When a neutral C vacancy (site 2 of 5) in Zr2Nb2WC5 (Cm) (30-atom cell) is calculated with DFT-PBEsol, the mean density of states in a window of roughly ±0.4 eV centred on EF is 0.299 states/eV per atom.
We ran DFT-HSE06 on CoAl6Ge2(10-10) surface (P-62m) (11.5 Å thick film) and found that its mean density of states in a window of roughly ±0.2 eV centred on EF is 0.255 states/eV per atom.